Simulation summary

1. K2NaZnF6 (I4/m, No. 87): PET-MAD-S 1.6 (machine-learned potential) (remark: doubtful) lowest q = 0 optical phonon frequency ν_opt (minus sign if imaginary) 21.03 cm-1
2. GeSi3 (Cmme): HSE06 calculated energy band gap 0.7 eV